Simulation summary

With DD-PBE0 on HSE06 geometries, we obtain for the Sn–vacancy complex (Sn_Ga–V_Ga) in monoclinic gallium sesquioxide (charge 0, spin 1, on the Ga site with 4 O at a mean 1.84 Å and the Ga site with 4 O at a mean 1.84 Å, about C2h symmetry, nucleus: Sn with 6 O at 2.03 to 2.06 Å, part of the defect, 3.68 Å from the atom with the most spin) (remark: the isotropic part lacks core polarization) an isotropic ¹¹⁹Sn hyperfine coupling a of 3.12 MHz and an axial ¹¹⁹Sn hyperfine coupling b (A∥ = a + 2b) of -0.59 MHz. With transition-state theory on RPBE with r²SCAN+rVV10's prefactor, we obtain for a single Co atom adsorbed on a pseudomorphic W bilayer on Ta(110) (remark: not checked against measurements; the added element's arrangement is assumed) a rate per path of hopping in the easiest direction (25 °C) of 2000 s⁻¹, a rate per path of hopping in the easiest direction (100 °C) of 130000 s⁻¹, a rate per path of hopping in the easiest direction (250 °C) of 1.5e+07 s⁻¹ and a rate per path of hopping in the easiest direction (400 °C) of 2.1e+08 s⁻¹. With B2GP-PLYP-D3(BJ)//ωB97X-D3(BJ), we obtain for gaseous Fe(CO)4(NMe3) (name: tetracarbonyl(trimethylamine)iron) (remark: not checked against measurements; the double hybrid and the other functionals disagree; spin-contaminated) an adiabatic electron affinity (the anion is in loosely held pieces) of -0.30 eV. With r²SCAN+rVV10//rev-vdW-DF2, we obtain for the reaction Ir(acac)(CO)2* → Ir(acac)(CO)* + CO* on Ir(211) precovered with 7.7 CO per nm² (1.82 nm² cell, acac: acetylacetonate) (remark: the same calculation in rev-vdW-DF2 missed its lab check on clean surfaces' barriers) an energy of the transition state relative to the gas-phase reactant of -2.73 eV and an energy of the transition state less that on the clean surface, both relative to the gas of 2.37 eV. Calculations on BaTiO₃ in the perovskite structure with 4 Na and 4 Ta substituting for Ba and Ti, respectively, per 8 f.u. (one quasi-random cell, stress-free, space group Cc, pseudocubic axes a ≤ b ≤ c) with LDA (remark: not checked against measurements; the cell is polar, so this may be a frozen ferroelectric's response; includes local shifts around the defects) yield an ionic polarization from formal charges of 14.0 μC/cm². Calculations on an O atom (bonded to 1 In, 1 Ga and 1 Zn at 1.83 to 2.06 Å) in amorphous oxide with a metal composition of In:Ga:Zn = 4:1:1 (defect-free, quenched sample 7) with HSE06 on r²SCAN geometries (remark: such values missed their lab check; a learned potential made the glass) yield a quadrupole coupling C_Q of ¹⁷O of 5.42 MHz. Calculations on the vacancy–H complex (V_Sb–Hᵢ) in cubic gallium(III) antimonide (charge 0, Cs symmetry, local vibrational mode: the highest of 3, mainly a stretch of Ga-H) with r2SCAN yield a share of the mode's kinetic energy (on the defect's H) of 0.99 and an angle of the motion from a ⟨111⟩ direction (for the defect's H) of 4 degrees. Calculations on an N atom (bonded to 2 C and Sn; N-C 1.44 Å, N-Sn 2.02 Å) of intact adsorbed Sn(NMe2)4 on bare TiN (100) substrate (coverage 0.86 per nm²) with RPBE ΔSCF on r²SCAN+rVV10 geometries (remark: its lab check passed, but had no case like this; at best metastable, as a reacted form is lower; the hole is probably overscreened in this small cell; a charge-transfer final state, so the main line may lie higher) yield a core-level N 1s binding energy (from the Fermi level, calibrated to one measured line) of 399.41 eV and a core-level N 1s binding-energy shift (relative to the substrate's own line) of 2.20 eV. Calculations on SiH₃N(CH₃)₂ on silicon-terminated CoSi₂(111) with a pre-existing acetylacetonate (acac) coverage of 3.4 per nm² (1.49 nm² cell, acac: acetylacetonate) with optB88-vdW//rev-vdW-DF2 (remark: the layer has a lower arrangement that the search missed; a rough estimate, and no saddle; the path's top lies elsewhere) yield an energy to press the molecule through the layer, relative to the gas of 0.75 eV. Calculations on an ordered monolayer of the thiol C18H38S (R-SH → RS* + ½ H2, R = octadecyl) on bare β-Mo2N(001) (3.69 molecules per nm², 2 per cell) with r²SCAN+rVV10 on rev-vdW-DF2 geometries (remark: not checked against measurements; r2SCAN+rVV10's magnetism here may be an artefact) yield a work function of the uncoated surface of 3.80 eV. Calculations on substitutional Zr on the Ru site in amorphous Ru₈₀P₂₀ (mean over sites) with RPBE on r²SCAN geometries (remark: not checked against measurements; a learned potential made the glass) yield a substitution energy (against bulk Zr and bulk Ru) of -1.50 eV. With LAK on r²SCAN geometries, we obtain for a Zn atom (neighbours O at 1.92, 2.12 and 2.13 Å; H at 1.72 Å; nearest metal Zn at 2.97 Å; 1.72 Å from the defect) at an O vacancy with one H 4.3 Å away (charge -1; as H on metal; the missing O was bonded to 2 In and 2 Zn; the metals nearest to the vacant site are In at 1.7 Å, Zn at 1.9 Å, Zn at 2.0 Å, Zn at 2.6 Å and Zn at 3.3 Å) in amorphous oxide with a metal composition of In:Ga:Zn = 1:1:2 (remark: such values missed their lab check; a learned potential made the glass; it may ionize in a larger cell; metals trap two of the electrons, and in HSE06 such forms are almost never as stable as charge +1; includes a lasting rearrangement of the glass) a quadrupole coupling C_Q of ⁶⁷Zn of -24.0 MHz and a field-gradient asymmetry η of 0.26. Calculations on Sn-doped polar orthorhombic ZrO₂ (Pca2₁) with Sn on 6.25% of cation sites (clamped to the polar phase's (111) plane at 0% biaxial strain, in its own lowest orientation, one quasi-random Zr30Sn2O64 cell) with HSE06 on r²SCAN+rVV10 geometries (remark: not checked against measurements) yield a highest filled level relative to the polar Pca21 film's (aligned at the anions) of 0.00 eV and a lowest empty level relative to the polar Pca21 film's (aligned at the anions) of 0.00 eV. With rev-vdW-DF2, we obtain for the reaction AlH3(N(CH3)3)* → AlH2(N(CH3)3)* + H* on Al/Rh-terminated RhAl(110) precovered with 15.8 Rh per nm² (1.01 nm² cell) (remark: this method missed its lab check on clean surfaces' barriers) an energy of the transition state relative to the gas-phase reactant of -3.69 eV. Calculations on Re on Ge's site in cristobalite-like GeSe2 (I-42d) with r²SCAN+rVV10 with HSE06 band edges yield a zero phonon line (electron capture at charge +1) of 1.50 eV, a relaxation energy (electron capture at charge +1) of 0.19 eV, a mean phonon energy (electron capture at charge +1) of 23 meV, a lower bound on the Huang Rhys factor (electron capture at charge +1) of 8.3, a classical barrier to nonradiative capture (electron capture at charge +1) of 2.27 eV and an emission width at 300 K (electron capture at charge +1) of 0.24 eV. With r²SCAN+rVV10 with HSE06 band edges, we obtain for Ar in an interstitial position in rhombohedral dibismuth triselenide (with the pure elements as reservoirs) (remark: a lower state may be missing; not converged with the cell's size; not checked against measurements) a formation energy with Fermi level in mid gap of 2.08 eV and a most stable charge with Fermi level in mid gap of 0.00 e.